DFT results

formula	space group	case	theory	volume [Å^3/atom]
monoclinic PtPd2Zn6	C2/m	-1.5% biaxial strain in the (001) plane	HSE06	14.3